Calculated properties

At the transition-state theory on r2SCAN+rVV10 level, the reaction SiH3CH3(g) → SiH2CH3* + H* (dissociative adsorption) at the two atoms of one dimer (bare Ge and bare Ge) on clean Ge(001)-2×1 with +1.5% in-plane biaxial strain (A = 2.64 nm² per surface cell) (remark: this method missed its lab check on barriers) shows a lg(r/s⁻¹) per free surface site, gas → TS, 1 Torr, 300 °C of 1.0, a lg(r/s⁻¹) per free surface site, gas → TS, 1 Torr, 400 °C of 1.1, a lg(r/s⁻¹) per free surface site, gas → TS, 1 Torr, 500 °C of 1.3, a log₁₀ of the first-order rate constant for reaction from the adsorbed state, in s⁻¹, at 300 °C of 7.5, a log₁₀ of the first-order rate constant for reaction from the adsorbed state, in s⁻¹, at 400 °C of 8.2 and a log₁₀ of the first-order rate constant for reaction from the adsorbed state, in s⁻¹, at 500 °C of 8.7. At the transition-state theory on RPBE//r2SCAN+rVV10 level, the reaction Si2H6(g) → Si2H5* + H* (dissociative adsorption) at the two atoms of one dimer (bare Si and bare Si) on clean Si(001)-2×1 with −1.5% in-plane biaxial strain (A = 2.29 nm² per surface cell) (remark: r2SCAN+rVV10 missed its lab check on barriers) shows a lg(r/s⁻¹) per free surface site, gas → TS, 1 Torr, 400 °C of -2.0, a lg(r/s⁻¹) per free surface site, gas → TS, 1 Torr, 600 °C of -1.2, a lg(r/s⁻¹) per free surface site, gas → TS, 1 Torr, 800 °C of -0.7 and a lg(r/s⁻¹) per free surface site, gas → TS, 1 Torr, 1000 °C of -0.4. According to transition-state theory on HSE06-D3(BJ)//r2SCAN+rVV10, the reaction SiH2Cl2(g) → SiHCl2* + H* (dissociative adsorption) at two bonded surface atoms (bare Ge and bare Ge) on otherwise H-covered Si(110) (1.25 nm² cell) (remark: r2SCAN+rVV10 missed its lab check on barriers) has a lg(r/s⁻¹) per free surface site, gas → TS, 1 Torr, 400 °C of -0.5, a lg(r/s⁻¹) per free surface site, gas → TS, 1 Torr, 600 °C of -0.1, a lg(r/s⁻¹) per free surface site, gas → TS, 1 Torr, 800 °C of 0.2, a lg(r/s⁻¹) per free surface site, gas → TS, 1 Torr, 1000 °C of 0.4, a log₁₀ of the first-order rate constant for reaction from the adsorbed state, in s⁻¹, at 400 °C of 6.5 and a log₁₀ of the first-order rate constant for reaction from the adsorbed state, in s⁻¹, at 600 °C of 7.7. According to transition-state theory on ωB97M-V//r2SCAN+rVV10, the reaction N-H* + SiH2I2 → N-SiH2I* + HI (first ligand exchange) on β-Si$_{3}$N$_{4}$(0001), surface coverage 6.0 NH$_{2}$ nm⁻² and 6.0 NH nm⁻² (A = 1.50 nm² per surface cell) (remark: r2SCAN+rVV10 missed its lab check on barriers; the products lie above the transition state) has a lg(r/s⁻¹) per free surface site, gas → TS, 1 Torr, 100 °C of 3.9, a lg(r/s⁻¹) per free surface site, gas → TS, 1 Torr, 200 °C of 2.9, a lg(r/s⁻¹) per free surface site, gas → TS, 1 Torr, 300 °C of 2.3, a lg(r/s⁻¹) per free surface site, gas → TS, 1 Torr, 400 °C of 1.9, a log₁₀ of the first-order rate constant for reaction from the adsorbed state, in s⁻¹, at 100 °C of 8.9 and a log₁₀ of the first-order rate constant for reaction from the adsorbed state, in s⁻¹, at 200 °C of 9.6. At the transition-state theory on rev-vdW-DF2//r2SCAN+rVV10 level, the reaction O-H* + HfCl4 → O-HfCl3* + HCl (first ligand exchange) on dried amorphous SiO2, with strained, exposed Si and 1.4 free OH per nm² (A = 1.45 nm² per surface cell) (remark: r2SCAN+rVV10 missed its lab check on barriers; a higher saddle may lie on the way; a lower path may exist; one patch of a glass that a learned potential made) shows a lg(r/s⁻¹) per free surface site, gas → TS, 1 Torr, 200 °C of 3.5, a lg(r/s⁻¹) per free surface site, gas → TS, 1 Torr, 300 °C of 3.0, a lg(r/s⁻¹) per free surface site, gas → TS, 1 Torr, 400 °C of 2.7, a log₁₀ of the first-order rate constant for reaction from the adsorbed state, in s⁻¹, at 100 °C of 3.8, a log₁₀ of the first-order rate constant for reaction from the adsorbed state, in s⁻¹, at 200 °C of 5.7 and a log₁₀ of the first-order rate constant for reaction from the adsorbed state, in s⁻¹, at 300 °C of 6.9. According to transition-state theory on rev-vdW-DF2//r2SCAN+rVV10, the etch step *NH + HCl(g) → Cl (on 1 Ga) + *NH-H (HCl splitting its H-Cl bond) on GaN(10$\bar{1}$0) surface with one terminal Ga-F bond per top-layer Ga and one terminal N-H bond per top-layer N (simulation cell of 0.99 nm²) (remark: not checked against measurements) has a common logarithm of the rate in s⁻¹ per empty site for crossing the barrier from the gas at 1 Torr and 25 °C of -22.3, a common logarithm of the rate in s⁻¹ per empty site for crossing the barrier from the gas at 1 Torr and 250 °C of -11.8, a common logarithm of the rate in s⁻¹ per empty site for crossing the barrier from the gas at 1 Torr and 600 °C of -6.0, a base-10 logarithm of the first-order rate constant in s⁻¹ for reaction of the adsorbed reactant at 25 °C of -19.6, a base-10 logarithm of the first-order rate constant in s⁻¹ for reaction of the adsorbed reactant at 250 °C of -6.3 and a base-10 logarithm of the first-order rate constant in s⁻¹ for reaction of the adsorbed reactant at 600 °C of 0.8. At the transition-state theory on HSE06-D3(BJ)//r2SCAN+rVV10 with a ωB97M-V cluster correction level, the etch step (*C)3Si(OH) + HF(g) → (*C)3SiF + H2O(g) (HF replacing OH) on 4H-SiC(0001), with one OH on each top Si atom (0.98 nm² cell) (remark: r2SCAN+rVV10 missed its lab check on barriers; on the hexagonally stacked one of this polytype's two terraces) shows a common logarithm of the rate in s⁻¹ per empty site for crossing the barrier from the gas at 1 Torr and 25 °C of -18.1, a common logarithm of the rate in s⁻¹ per empty site for crossing the barrier from the gas at 1 Torr and 250 °C of -9.6, a common logarithm of the rate in s⁻¹ per empty site for crossing the barrier from the gas at 1 Torr and 600 °C of -5.0, a base-10 logarithm of the first-order rate constant in s⁻¹ for reaction of the adsorbed reactant at 25 °C of -14.5, a base-10 logarithm of the first-order rate constant in s⁻¹ for reaction of the adsorbed reactant at 250 °C of -3.1 and a base-10 logarithm of the first-order rate constant in s⁻¹ for reaction of the adsorbed reactant at 600 °C of 2.9. According to transition-state theory on rev-vdW-DF2//r2SCAN+rVV10, the etch step CH3F(g) → CH3 (on 1 O) + F (on 1 Hf) (CH3F breaking its C-F bond) on bare amorphous HfO2 (1.19 nm² cell) (remark: not checked against measurements; one patch of a glass that a learned potential made) has a log10 of the pseudo-first-order rate constant in s⁻¹ per free site, from the gas at 1 Torr and 250 °C of 0.0, a log10 of the pseudo-first-order rate constant in s⁻¹ per free site, from the gas at 1 Torr and 600 °C of 0.9, a log10 of the first-order rate constant in s⁻¹ for reaction of the adsorbed reactant at 25 °C of -4.2, a log10 of the first-order rate constant in s⁻¹ for reaction of the adsorbed reactant at 250 °C of 2.8 and a log10 of the first-order rate constant in s⁻¹ for reaction of the adsorbed reactant at 600 °C of 6.6. At the transition-state theory on HSE06-D3(BJ)//r2SCAN+rVV10 level, the reaction Si2H6(g) → Si2H5* + H* (dissociative adsorption) at the two atoms of one dimer (bare Si and bare Si) on adsorbate-free Si(001)-(2×1) with one Sb atom immediately below the reaction site (A = 2.36 nm² per surface cell) (remark: r2SCAN+rVV10 missed its lab check on barriers; its electronic state is in doubt) shows a lg(r/s⁻¹) per free surface site, gas → TS, 1 Torr, 400 °C of 3.8, a lg(r/s⁻¹) per free surface site, gas → TS, 1 Torr, 600 °C of 3.3, a lg(r/s⁻¹) per free surface site, gas → TS, 1 Torr, 800 °C of 3.0, a lg(r/s⁻¹) per free surface site, gas → TS, 1 Torr, 1000 °C of 2.9, a log₁₀ of the first-order rate constant for reaction from the adsorbed state, in s⁻¹, at 400 °C of 9.1 and a log₁₀ of the first-order rate constant for reaction from the adsorbed state, in s⁻¹, at 600 °C of 9.8. According to transition-state theory on r2SCAN+rVV10, the etch step *Al + *OH + HCl(g) → *Al-Cl + H2O(g) (HCl turning OH into H2O; once the site has reacted with 1 HCl) on clean α-Al$_{2}$O$_{3}$(0001) (surface area of 1.37 nm² per cell) (remark: not checked against measurements; a barrierless path may exist; the barrier may be largely the molecule's release from another site; the products lie above the transition state) has a log10 of the pseudo-first-order rate constant in s⁻¹ per free site, from the gas at 1 Torr and 600 °C of 3.9, a log10 of the first-order rate constant in s⁻¹ for reaction of the adsorbed reactant at 25 °C of 2.4, a log10 of the first-order rate constant in s⁻¹ for reaction of the adsorbed reactant at 250 °C of 6.7 and a log10 of the first-order rate constant in s⁻¹ for reaction of the adsorbed reactant at 600 °C of 9.0.